compound & symmetry & case & functional & remark & γ$_{surf}$ [J m-2] \\
\hline
V8Mo & I4/mmm & (100) surface, 4.5 Å film & LDA & doubtful: it includes the strain energy of another functional's geometry & 2.94 \\
NbPd & C2/m & (100) facet, d$_{slab}$ = 4.5 Å & r²SCAN & - & 1.85 \\